ωB97X-D3(BJ) run on gaseous Zn(SiCl3)Cl, name: chloro(trichlorosilyl)zinc finished: Zn-Si distance = 2.328 Å, Zn-Cl distance (center to ligand) = 2.101 Å, Cl-Zn-Si angle = 180 degrees